HSE06 ΔSCF on r²SCAN+rVV10 geometries run on hydroxylated monoclinic HfO2 (-111) facet with 2.3 terminal OH and 2.3 μ-OH groups per nm², Si atom (in Br3Si; bonded to 3 Br, and to 2 O of the surface) of reacted SiBr4 (split into Br3Si (on Hf and O) and Br (on Hf)), θ = 0.76 nm⁻² (remark: not checked against measurements; other products may be lower) finished: XPS chemical shift of Si 2p3/2 vs. Si bonded to 4 Br in SiBr4(g) = -1.47 eV